the gas-phase reaction Ru(tmm)(CO)2 + Si(OOH)(OSiH3)3 → RuH(OOSi(OSiH3)3)(tmm)(CO)2 (second reactant: a molecular model of a hydroperoxide; surface modeled: silica; tmm: trimethylenemethane) was studied in transition-state theory with Eckart tunneling on ωB97M-V//ωB97X-D3(BJ) (remark: not checked against measurements; the pair has a much lower bound form, so the molecule may stay on the site instead), where its log10 of the high-pressure-limit rate constant (cm³ molecule⁻¹ s⁻¹) at 100 °C equals -24.4, its log10 of the high-pressure-limit rate constant (cm³ molecule⁻¹ s⁻¹) at 200 °C equals -22.9, its log10 of the high-pressure-limit rate constant (cm³ molecule⁻¹ s⁻¹) at 300 °C equals -21.9 and its log10 of the high-pressure-limit rate constant (cm³ molecule⁻¹ s⁻¹) at 400 °C equals -21.1.
the gas-phase reaction MoOCl4 + HOSiH2OSiH2OH → Mo(OSiH2OSiH2OH)(OH)Cl4 (second reactant: a molecular model of a pair of neighbouring silanols; surface modeled: silica) was studied in transition-state theory with Eckart tunneling on PBE0-D3(BJ)//ωB97X-D3(BJ) (ωB97X-V for some structures) (remark: not checked against measurements; a proton relay through the neighboring OH wasn't searched, and can be far lower), where its log10 of the high-pressure-limit rate constant (cm³ molecule⁻¹ s⁻¹) at 100 °C equals -27.1, its log10 of the high-pressure-limit rate constant (cm³ molecule⁻¹ s⁻¹) at 200 °C equals -24.8, its log10 of the high-pressure-limit rate constant (cm³ molecule⁻¹ s⁻¹) at 300 °C equals -23.3 and its log10 of the high-pressure-limit rate constant (cm³ molecule⁻¹ s⁻¹) at 400 °C equals -22.2.
the gas-phase protolysis WCl6 + HI → WCl5I + HCl was studied in transition-state theory with Eckart tunneling on r2SCAN-D4//ωB97X-D3(BJ) (remark: the same calculation in ωB97M-V missed its lab check on rates), where its log10 of the high-pressure-limit rate constant (cm³ molecule⁻¹ s⁻¹) at 100 °C equals -30.8, its log10 of the high-pressure-limit rate constant (cm³ molecule⁻¹ s⁻¹) at 200 °C equals -26.9, its log10 of the high-pressure-limit rate constant (cm³ molecule⁻¹ s⁻¹) at 300 °C equals -24.2 and its log10 of the high-pressure-limit rate constant (cm³ molecule⁻¹ s⁻¹) at 400 °C equals -22.4.
the abstraction reaction MoCl4 + SiH3 → MoCl3 + SiH3Cl in the gas phase was studied in transition-state theory with Eckart tunneling on PW6B95-D3(BJ)//ωB97X-D3(BJ) (remark: not checked against measurements; in ωB97M-V at 300 °C it's limited by collisions, so only an upper bound; overstated, as the saddle lies below the reactants), where its log10 of the high-pressure-limit rate constant (cm³ molecule⁻¹ s⁻¹) at 100 °C equals -9.4, its log10 of the high-pressure-limit rate constant (cm³ molecule⁻¹ s⁻¹) at 200 °C equals -9.4, its log10 of the high-pressure-limit rate constant (cm³ molecule⁻¹ s⁻¹) at 300 °C equals -9.8 and its log10 of the high-pressure-limit rate constant (cm³ molecule⁻¹ s⁻¹) at 400 °C equals -10.3.
Within transition-state theory with Eckart tunneling on PBE0-D3(BJ)//ωB97X-D3(BJ), the formation of SiH3SiH2 and H2 from Si2H6 and a free H atom via gas-phase abstraction is found to have a log10 of the high-pressure-limit rate constant (cm³ molecule⁻¹ s⁻¹) at 100 °C of -10.0, a log10 of the high-pressure-limit rate constant (cm³ molecule⁻¹ s⁻¹) at 200 °C of -9.9, a log10 of the high-pressure-limit rate constant (cm³ molecule⁻¹ s⁻¹) at 300 °C of -9.8 and a log10 of the high-pressure-limit rate constant (cm³ molecule⁻¹ s⁻¹) at 400 °C of -9.7.
the gas-phase reaction CH3C(O)OH + SiH(NH2)3 → H2 + Si(NH2)3(OC(O)(CH3)) (second reactant: a molecular model of a hydride on nitride; surface modeled: silicon nitride) was studied in transition-state theory with Eckart tunneling on CCSD(T)//ωB97X-D3(BJ) (remark: not checked against measurements), where its log10 of the high-pressure-limit rate constant (cm³ molecule⁻¹ s⁻¹) at 100 °C equals -26.4, its log10 of the high-pressure-limit rate constant (cm³ molecule⁻¹ s⁻¹) at 200 °C equals -24.2, its log10 of the high-pressure-limit rate constant (cm³ molecule⁻¹ s⁻¹) at 300 °C equals -22.7 and its log10 of the high-pressure-limit rate constant (cm³ molecule⁻¹ s⁻¹) at 400 °C equals -21.7.
the gas-phase abstraction Ir(MeCp)(cod) + OH → Ir(cyclo[C(CH2)CHCHCHCH])(cod) + H2O (cod: 1,5-cyclooctadiene) was studied in transition-state theory with Eckart tunneling on PBE0-D3(BJ)//ωB97X-D3(BJ) (remark: not checked against measurements; overstated, as the saddle lies below the reactants), where its log10 of the high-pressure-limit rate constant (cm³ molecule⁻¹ s⁻¹) at 100 °C equals -10.0, its log10 of the high-pressure-limit rate constant (cm³ molecule⁻¹ s⁻¹) at 200 °C equals -10.7, its log10 of the high-pressure-limit rate constant (cm³ molecule⁻¹ s⁻¹) at 300 °C equals -11.2 and its log10 of the high-pressure-limit rate constant (cm³ molecule⁻¹ s⁻¹) at 400 °C equals -11.5.
the gas-phase formation of SiCl3CH3 and AlH(CH3)2 from SiHCl3 and Al(CH3)3 via ligand exchange was studied in transition-state theory with Eckart tunneling on r2SCAN-D4//ωB97X-D3(BJ) (remark: not checked against measurements), where its log10 of the high-pressure-limit rate constant (cm³ molecule⁻¹ s⁻¹) at 100 °C equals -25.7, its log10 of the high-pressure-limit rate constant (cm³ molecule⁻¹ s⁻¹) at 200 °C equals -23.5, its log10 of the high-pressure-limit rate constant (cm³ molecule⁻¹ s⁻¹) at 300 °C equals -22.0 and its log10 of the high-pressure-limit rate constant (cm³ molecule⁻¹ s⁻¹) at 400 °C equals -21.0.
the formation of Ir(CO)4 and H2 from IrH(CO)4 and a free H atom via gas-phase abstraction was studied in transition-state theory with Eckart tunneling on ωB97M-V//ωB97X-D3(BJ) (remark: not checked against measurements; strong spin-orbit coupling is left out), where its log10 of the high-pressure-limit rate constant (cm³ molecule⁻¹ s⁻¹) at 100 °C equals -11.3, its log10 of the high-pressure-limit rate constant (cm³ molecule⁻¹ s⁻¹) at 200 °C equals -11.1, its log10 of the high-pressure-limit rate constant (cm³ molecule⁻¹ s⁻¹) at 300 °C equals -10.9 and its log10 of the high-pressure-limit rate constant (cm³ molecule⁻¹ s⁻¹) at 400 °C equals -10.7.
Within transition-state theory with Eckart tunneling on PW6B95-D3(BJ)//ωB97X-D3(BJ), the gas-phase ligand exchange GeCl4 + SiH2I2 → GeCl3I + SiH2ClI (remark: not checked against measurements) is found to have a log10 of the high-pressure-limit rate constant (cm³ molecule⁻¹ s⁻¹) at 100 °C of -33.8, a log10 of the high-pressure-limit rate constant (cm³ molecule⁻¹ s⁻¹) at 200 °C of -29.8, a log10 of the high-pressure-limit rate constant (cm³ molecule⁻¹ s⁻¹) at 300 °C of -27.2 and a log10 of the high-pressure-limit rate constant (cm³ molecule⁻¹ s⁻¹) at 400 °C of -25.3.
the gas-phase addition pathway from WOF4 + HCl to W(OH)ClF4 was studied in transition-state theory with Eckart tunneling on PBE0-D3(BJ)//ωB97X-D3(BJ) (remark: not checked against measurements; may be far slower at low pressure), where its log10 of the high-pressure-limit rate constant (cm³ molecule⁻¹ s⁻¹) at 100 °C equals -23.1, its log10 of the high-pressure-limit rate constant (cm³ molecule⁻¹ s⁻¹) at 200 °C equals -21.0, its log10 of the high-pressure-limit rate constant (cm³ molecule⁻¹ s⁻¹) at 300 °C equals -19.6 and its log10 of the high-pressure-limit rate constant (cm³ molecule⁻¹ s⁻¹) at 400 °C equals -18.6.
the formation of SiBr3SiBrCl2 from SiBr4 and SiCl2 via gas-phase insertion was studied in transition-state theory with Eckart tunneling on ωB97M-V//ωB97X-D3(BJ) (remark: this method missed its lab check on rates; may be far slower at low pressure), where its log10 of the high-pressure-limit rate constant (cm³ molecule⁻¹ s⁻¹) at 100 °C equals -21.5, its log10 of the high-pressure-limit rate constant (cm³ molecule⁻¹ s⁻¹) at 200 °C equals -20.1, its log10 of the high-pressure-limit rate constant (cm³ molecule⁻¹ s⁻¹) at 300 °C equals -19.2 and its log10 of the high-pressure-limit rate constant (cm³ molecule⁻¹ s⁻¹) at 400 °C equals -18.5.
Al(CH3)2Cl + HI → Al(CH3)2I + HCl (gas-phase protonolysis) was studied in transition-state theory with Eckart tunneling on PBE0-D3(BJ)//ωB97X-D3(BJ) (remark: the same calculation in ωB97M-V missed its lab check on rates), where its log10 of the high-pressure-limit rate constant (cm³ molecule⁻¹ s⁻¹) at 100 °C equals -11.6, its log10 of the high-pressure-limit rate constant (cm³ molecule⁻¹ s⁻¹) at 200 °C equals -11.9, its log10 of the high-pressure-limit rate constant (cm³ molecule⁻¹ s⁻¹) at 300 °C equals -12.1 and its log10 of the high-pressure-limit rate constant (cm³ molecule⁻¹ s⁻¹) at 400 °C equals -12.2.
Within transition-state theory with Eckart tunneling on ωB97M-V//ωB97X-D3(BJ), the gas-phase ligand exchange Ir(C2H4)2Cp + AlCl3 → Ir(C2H4)2Cl + AlCpCl2 (remark: not checked against measurements; in ωB97M-V at 300 °C it's limited by the products' separation, so only an upper bound; a lower saddle may exist; the pair may be trapped as a complex) is found to have a log10 of the high-pressure-limit rate constant (cm³ molecule⁻¹ s⁻¹) at 100 °C of -32.3, a log10 of the high-pressure-limit rate constant (cm³ molecule⁻¹ s⁻¹) at 200 °C of -27.1, a log10 of the high-pressure-limit rate constant (cm³ molecule⁻¹ s⁻¹) at 300 °C of -23.8 and a log10 of the high-pressure-limit rate constant (cm³ molecule⁻¹ s⁻¹) at 400 °C of -21.4.
Within transition-state theory with Eckart tunneling on CCSD(T)//ωB97X-D3(BJ), SiCl4 + HCOOH → SiCl3OCHO + HCl (gas-phase protonolysis) (remark: the same calculation in ωB97M-V missed its lab check on rates) is found to have a log10 of the high-pressure-limit rate constant (cm³ molecule⁻¹ s⁻¹) at 100 °C of -26.8, a log10 of the high-pressure-limit rate constant (cm³ molecule⁻¹ s⁻¹) at 200 °C of -24.2, a log10 of the high-pressure-limit rate constant (cm³ molecule⁻¹ s⁻¹) at 300 °C of -22.5 and a log10 of the high-pressure-limit rate constant (cm³ molecule⁻¹ s⁻¹) at 400 °C of -21.3.
Within transition-state theory with Eckart tunneling on PW6B95-D3(BJ)//ωB97X-D3(BJ), the gas-phase insertion SiCl4 + SiCl2 → Si2Cl6 (remark: the same calculation in ωB97M-V missed its lab check on rates; may be far slower at low pressure) is found to have a log10 of the high-pressure-limit rate constant (cm³ molecule⁻¹ s⁻¹) at 100 °C of -21.0, a log10 of the high-pressure-limit rate constant (cm³ molecule⁻¹ s⁻¹) at 200 °C of -19.6, a log10 of the high-pressure-limit rate constant (cm³ molecule⁻¹ s⁻¹) at 300 °C of -18.8 and a log10 of the high-pressure-limit rate constant (cm³ molecule⁻¹ s⁻¹) at 400 °C of -18.1.